Calculated properties

| Compound | Symmetry | System | Method | Result |
|---|---|---|---|---|
| CuAuGa2Te4 | Pc | temperature: 600, bands: hse06, carriers: holes, doping: 19 | AMSET without the carriers' screening of phonons (r²SCAN's bands fitted to HSE06's, with spin-orbit coupling) | p-type carrier mobility at 600 K computed with AMSET 68 cm²/Vs; AMSET hole mobility along the second-best axis at 600 K 66 cm²/Vs; Fröhlich scattering fraction for holes in the impurity-free crystal at 600 K 93 %; 1/τ_POP (holes, pure crystal, 600 K) 44.3 per ps; μh (p = 10¹⁹ cm⁻³, 600 K, AMSET) 54 cm²/Vs; σ (p = 10¹⁹ cm⁻³, 600 K, AMSET) 86 S/cm |
| Cu2HgSiTe4 | Pmn21 | - | AMSET without the carriers' screening of phonons (r²SCAN's bands fitted to HSE06's, with spin-orbit coupling) | p-type carrier mobility at 600 K computed with AMSET 45 cm²/Vs; peak thermoelectric power factor (PF) for holes calculated with AMSET at 600 K 16.3 μW/(cm K²); AMSET thermopower at 600 K for 10¹⁹ cm⁻³ hole doping 344 μV K⁻¹; maximum p-type thermoelectric figure of merit at 600 K (assumed κL) 0.61; AMSET hole mobility along the second-best axis at 600 K 48 cm²/Vs; 1/τ_POP (holes, pure crystal, 600 K) 68.7 per ps |
| CdAsP | I2_12_12_1 | temperature: 600, bands: hse06, carriers: holes, doping: 19 | AMSET without the carriers' screening of phonons (r²SCAN's bands fitted to HSE06's, with spin-orbit coupling) | p-type carrier mobility at 600 K computed with AMSET 33 cm²/Vs; AMSET hole mobility along the second-best axis at 600 K 27 cm²/Vs; Fröhlich scattering fraction for holes in the impurity-free crystal at 600 K 99 %; 1/τ_POP (holes, pure crystal, 600 K) 91.3 per ps; μh (p = 10¹⁹ cm⁻³, 600 K, AMSET) 30 cm²/Vs; σ (p = 10¹⁹ cm⁻³, 600 K, AMSET) 49 S/cm |
| HgAsP | Pna2_1 | temperature: 600, bands: hse06, carriers: holes, doping: 19 | AMSET without the carriers' screening of phonons (r²SCAN's bands fitted to HSE06's, with spin-orbit coupling) | p-type carrier mobility at 600 K computed with AMSET 42 cm²/Vs; AMSET hole mobility along the second-best axis at 600 K 34 cm²/Vs; Fröhlich scattering fraction for holes in the impurity-free crystal at 600 K 91 %; 1/τ_POP (holes, pure crystal, 600 K) 81.4 per ps; μh (p = 10¹⁹ cm⁻³, 600 K, AMSET) 38 cm²/Vs; σ (p = 10¹⁹ cm⁻³, 600 K, AMSET) 60 S/cm |
| ordered GeSe0.75S0.25 | R3m | temperature: 600, bands: hse06, carriers: holes, doping: 19 | AMSET without the carriers' screening of phonons (r²SCAN's bands fitted to HSE06's, with spin-orbit coupling) | p-type carrier mobility at 600 K computed with AMSET 35 cm²/Vs; AMSET hole mobility along the second-best axis at 600 K 46 cm²/Vs; Fröhlich scattering fraction for holes in the impurity-free crystal at 600 K 82 %; 1/τ_POP (holes, pure crystal, 600 K) 66.2 per ps; μh (p = 10¹⁹ cm⁻³, 600 K, AMSET) 31 cm²/Vs; σ (p = 10¹⁹ cm⁻³, 600 K, AMSET) 102 S/cm |
| Ag2HgSiTe4 | Pc | - | AMSET without the carriers' screening of phonons (r²SCAN's bands fitted to HSE06's, with spin-orbit coupling) | p-type carrier mobility at 600 K computed with AMSET 20 cm²/Vs; peak thermoelectric power factor (PF) for holes calculated with AMSET at 600 K 9.4 μW/(cm K²); AMSET thermopower at 600 K for 10¹⁹ cm⁻³ hole doping 353 μV K⁻¹; maximum p-type thermoelectric figure of merit at 600 K (assumed κL) 0.40; AMSET hole mobility along the second-best axis at 600 K 20 cm²/Vs; 1/τ_POP (holes, pure crystal, 600 K) 132.3 per ps |
| SrCuP3 | P2_12_12_1 | temperature: 600, bands: hse06, carriers: holes, doping: 19 | AMSET without the carriers' screening of phonons (r²SCAN's bands fitted to HSE06's, with spin-orbit coupling) | p-type carrier mobility at 600 K computed with AMSET 28 cm²/Vs; AMSET hole mobility along the second-best axis at 600 K 18 cm²/Vs; Fröhlich scattering fraction for holes in the impurity-free crystal at 600 K 96 %; 1/τ_POP (holes, pure crystal, 600 K) 74.3 per ps; μh (p = 10¹⁹ cm⁻³, 600 K, AMSET) 24 cm²/Vs; σ (p = 10¹⁹ cm⁻³, 600 K, AMSET) 38 S/cm |
| Lu2Y2C3 | I2_13 | temperature: 600, bands: hse06, carriers: holes, doping: 19 | AMSET without the carriers' screening of phonons (r²SCAN's bands fitted to HSE06's, with spin-orbit coupling) | p-type carrier mobility at 600 K computed with AMSET 58 cm²/Vs; AMSET hole mobility along the second-best axis at 600 K 58 cm²/Vs; Fröhlich scattering fraction for holes in the impurity-free crystal at 600 K 96 %; 1/τ_POP (holes, pure crystal, 600 K) 92.7 per ps; μh (p = 10¹⁹ cm⁻³, 600 K, AMSET) 55 cm²/Vs; σ (p = 10¹⁹ cm⁻³, 600 K, AMSET) 89 S/cm |
| Cu2HfSe3 | C2/m | temperature: 600, bands: hse06, carriers: holes, doping: 19 | AMSET without the carriers' screening of phonons (r²SCAN's bands fitted to HSE06's, with spin-orbit coupling) | p-type carrier mobility at 600 K computed with AMSET 24 cm²/Vs; AMSET hole mobility along the second-best axis at 600 K 16 cm²/Vs; Fröhlich scattering fraction for holes in the impurity-free crystal at 600 K 97 %; 1/τ_POP (holes, pure crystal, 600 K) 101.0 per ps; μh (p = 10¹⁹ cm⁻³, 600 K, AMSET) 20 cm²/Vs; σ (p = 10¹⁹ cm⁻³, 600 K, AMSET) 32 S/cm |
| AgThNTe | P4/nmm | temperature: 600, bands: hse06, carriers: holes, doping: 19 | AMSET without the carriers' screening of phonons (r²SCAN's bands fitted to HSE06's, with spin-orbit coupling) | p-type carrier mobility at 600 K computed with AMSET 37 cm²/Vs; AMSET hole mobility along the second-best axis at 600 K 45 cm²/Vs; Fröhlich scattering fraction for holes in the impurity-free crystal at 600 K 99 %; 1/τ_POP (holes, pure crystal, 600 K) 135.8 per ps; μh (p = 10¹⁹ cm⁻³, 600 K, AMSET) 31 cm²/Vs; σ (p = 10¹⁹ cm⁻³, 600 K, AMSET) 50 S/cm |
| AgCu2PSe4 | Pmn2_1 | temperature: 600, bands: hse06, carriers: holes, doping: 19 | AMSET without the carriers' screening of phonons (r²SCAN's bands fitted to HSE06's, with spin-orbit coupling) | p-type carrier mobility at 600 K computed with AMSET 33 cm²/Vs; AMSET hole mobility along the second-best axis at 600 K 35 cm²/Vs; Fröhlich scattering fraction for holes in the impurity-free crystal at 600 K 88 %; 1/τ_POP (holes, pure crystal, 600 K) 57.4 per ps; μh (p = 10¹⁹ cm⁻³, 600 K, AMSET) 25 cm²/Vs; σ (p = 10¹⁹ cm⁻³, 600 K, AMSET) 40 S/cm |
| ordered Mg0.25Cd0.5Zn0.25Sb | Pc | temperature: 600, bands: hse06, carriers: holes, doping: 19 | AMSET without the carriers' screening of phonons (r²SCAN's bands fitted to HSE06's, with spin-orbit coupling) | p-type carrier mobility at 600 K computed with AMSET 114 cm²/Vs; AMSET hole mobility along the second-best axis at 600 K 64 cm²/Vs; Fröhlich scattering fraction for holes in the impurity-free crystal at 600 K 97 %; 1/τ_POP (holes, pure crystal, 600 K) 45.7 per ps; μh (p = 10¹⁹ cm⁻³, 600 K, AMSET) 97 cm²/Vs; σ (p = 10¹⁹ cm⁻³, 600 K, AMSET) 155 S/cm |
| LaCuTeSe | P2_1/c | - | AMSET without the carriers' screening of phonons (r²SCAN's bands fitted to HSE06's, with spin-orbit coupling) | p-type carrier mobility at 600 K computed with AMSET 31 cm²/Vs; peak thermoelectric power factor (PF) for holes calculated with AMSET at 600 K 7.6 μW/(cm K²); AMSET thermopower at 600 K for 10¹⁹ cm⁻³ hole doping 271 μV K⁻¹; maximum p-type thermoelectric figure of merit at 600 K (assumed κL) 0.24; AMSET hole mobility along the second-best axis at 600 K 31 cm²/Vs; 1/τ_POP (holes, pure crystal, 600 K) 124.1 per ps |
| Cu3Au3Ta2Te8 | R3m | temperature: 600, bands: hse06, carriers: holes, doping: 19 | AMSET without the carriers' screening of phonons (r²SCAN's bands fitted to HSE06's, with spin-orbit coupling) | p-type carrier mobility at 600 K computed with AMSET 156 cm²/Vs; AMSET hole mobility along the second-best axis at 600 K 162 cm²/Vs; Fröhlich scattering fraction for holes in the impurity-free crystal at 600 K 88 %; 1/τ_POP (holes, pure crystal, 600 K) 20.0 per ps; μh (p = 10¹⁹ cm⁻³, 600 K, AMSET) 91 cm²/Vs; σ (p = 10¹⁹ cm⁻³, 600 K, AMSET) 145 S/cm |
| ordered Mg0.75Cd0.25Sb2 | C222 | temperature: 600, bands: hse06, carriers: holes, doping: 19 | AMSET without the carriers' screening of phonons (r²SCAN's bands fitted to HSE06's, with spin-orbit coupling) | p-type carrier mobility at 600 K computed with AMSET 44 cm²/Vs; AMSET hole mobility along the second-best axis at 600 K 40 cm²/Vs; Fröhlich scattering fraction for holes in the impurity-free crystal at 600 K 90 %; 1/τ_POP (holes, pure crystal, 600 K) 64.4 per ps; μh (p = 10¹⁹ cm⁻³, 600 K, AMSET) 36 cm²/Vs; σ (p = 10¹⁹ cm⁻³, 600 K, AMSET) 57 S/cm |
| Pb2P2Se6 | R-3 | temperature: 600, bands: hse06, carriers: holes, doping: 19 | AMSET without the carriers' screening of phonons (r²SCAN's bands fitted to HSE06's, with spin-orbit coupling) | p-type carrier mobility at 600 K computed with AMSET 5 cm²/Vs; AMSET hole mobility along the second-best axis at 600 K 6 cm²/Vs; Fröhlich scattering fraction for holes in the impurity-free crystal at 600 K 93 %; 1/τ_POP (holes, pure crystal, 600 K) 381.5 per ps; μh (p = 10¹⁹ cm⁻³, 600 K, AMSET) 4 cm²/Vs; σ (p = 10¹⁹ cm⁻³, 600 K, AMSET) 7 S/cm |
| HgInAlTe4 | I-4 | temperature: 600, bands: hse06, carriers: holes, doping: 19 | AMSET without the carriers' screening of phonons (r²SCAN's bands fitted to HSE06's, with spin-orbit coupling) | p-type carrier mobility at 600 K computed with AMSET 38 cm²/Vs; AMSET hole mobility along the second-best axis at 600 K 43 cm²/Vs; Fröhlich scattering fraction for holes in the impurity-free crystal at 600 K 95 %; 1/τ_POP (holes, pure crystal, 600 K) 109.4 per ps; μh (p = 10¹⁹ cm⁻³, 600 K, AMSET) 29 cm²/Vs; σ (p = 10¹⁹ cm⁻³, 600 K, AMSET) 47 S/cm |
| La3CuO6 | P2/m | - | AMSET without the carriers' screening of phonons (r²SCAN's bands fitted to HSE06's, with spin-orbit coupling) | p-type carrier mobility at 600 K computed with AMSET 1 cm²/Vs; peak thermoelectric power factor (PF) for holes calculated with AMSET at 600 K 2.3 μW/(cm K²); AMSET thermopower at 600 K for 10¹⁹ cm⁻³ hole doping 508 μV K⁻¹; maximum p-type thermoelectric figure of merit at 600 K (assumed κL) 0.12; AMSET hole mobility along the second-best axis at 600 K 1 cm²/Vs; 1/τ_POP (holes, pure crystal, 600 K) 569.4 per ps |
| SbSiTe3 | R-3 | temperature: 600, bands: hse06, carriers: holes, doping: 19 | AMSET without the carriers' screening of phonons (r²SCAN's bands fitted to HSE06's, with spin-orbit coupling) | p-type carrier mobility at 600 K computed with AMSET 17 cm²/Vs; AMSET hole mobility along the second-best axis at 600 K 17 cm²/Vs; Fröhlich scattering fraction for holes in the impurity-free crystal at 600 K 88 %; 1/τ_POP (holes, pure crystal, 600 K) 133.4 per ps; μh (p = 10¹⁹ cm⁻³, 600 K, AMSET) 16 cm²/Vs; σ (p = 10¹⁹ cm⁻³, 600 K, AMSET) 25 S/cm |
| sulvanite-type Cu3VTe4 | P-43m | temperature: 600, bands: hse06, carriers: holes, doping: 19 | AMSET without the carriers' screening of phonons (r²SCAN's bands fitted to HSE06's, with spin-orbit coupling) | p-type carrier mobility at 600 K computed with AMSET 139 cm²/Vs; AMSET hole mobility along the second-best axis at 600 K 139 cm²/Vs; Fröhlich scattering fraction for holes in the impurity-free crystal at 600 K 90 %; 1/τ_POP (holes, pure crystal, 600 K) 22.2 per ps; μh (p = 10¹⁹ cm⁻³, 600 K, AMSET) 90 cm²/Vs; σ (p = 10¹⁹ cm⁻³, 600 K, AMSET) 145 S/cm |
| ordered W0.5Mo0.5Te2 | Pmma | temperature: 600, bands: hse06, carriers: holes, doping: 19 | AMSET without the carriers' screening of phonons (r²SCAN's bands fitted to HSE06's, with spin-orbit coupling) | p-type carrier mobility at 600 K computed with AMSET 146 cm²/Vs; AMSET hole mobility along the second-best axis at 600 K 215 cm²/Vs; Fröhlich scattering fraction for holes in the impurity-free crystal at 600 K 91 %; 1/τ_POP (holes, pure crystal, 600 K) 14.4 per ps; μh (p = 10¹⁹ cm⁻³, 600 K, AMSET) 73 cm²/Vs; σ (p = 10¹⁹ cm⁻³, 600 K, AMSET) 117 S/cm |
| AuAlSnTe4 | I-4 | temperature: 600, bands: hse06, carriers: holes, doping: 19 | AMSET without the carriers' screening of phonons (r²SCAN's bands fitted to HSE06's, with spin-orbit coupling) | p-type carrier mobility at 600 K computed with AMSET 43 cm²/Vs; AMSET hole mobility along the second-best axis at 600 K 42 cm²/Vs; Fröhlich scattering fraction for holes in the impurity-free crystal at 600 K 89 %; 1/τ_POP (holes, pure crystal, 600 K) 60.5 per ps; μh (p = 10¹⁹ cm⁻³, 600 K, AMSET) 36 cm²/Vs; σ (p = 10¹⁹ cm⁻³, 600 K, AMSET) 57 S/cm |
| RuP4 | P2_1/c | temperature: 600, bands: hse06, carriers: holes, doping: 19 | AMSET without the carriers' screening of phonons (r²SCAN's bands fitted to HSE06's, with spin-orbit coupling) | p-type carrier mobility at 600 K computed with AMSET 114 cm²/Vs; AMSET hole mobility along the second-best axis at 600 K 96 cm²/Vs; Fröhlich scattering fraction for holes in the impurity-free crystal at 600 K 95 %; 1/τ_POP (holes, pure crystal, 600 K) 26.5 per ps; μh (p = 10¹⁹ cm⁻³, 600 K, AMSET) 76 cm²/Vs; σ (p = 10¹⁹ cm⁻³, 600 K, AMSET) 122 S/cm |
| HgCd2Te3 | Cmc21 | temperature: 600, bands: hse06, carriers: holes, doping: 19 | AMSET without the carriers' screening of phonons (r²SCAN's bands fitted to HSE06's, with spin-orbit coupling) | p-type carrier mobility at 600 K computed with AMSET 19 cm²/Vs; AMSET hole mobility along the second-best axis at 600 K 20 cm²/Vs; Fröhlich scattering fraction for holes in the impurity-free crystal at 600 K 95 %; 1/τ_POP (holes, pure crystal, 600 K) 140.1 per ps; μh (p = 10¹⁹ cm⁻³, 600 K, AMSET) 17 cm²/Vs; σ (p = 10¹⁹ cm⁻³, 600 K, AMSET) 28 S/cm |